compound  symmetry  functional  cell volume per atom [Å³/atom]
γ-nitrogen (N)  -  LDA  16
monoclinic molybdenum oxydibromide (MoOBr2)  C2/m  LDA  20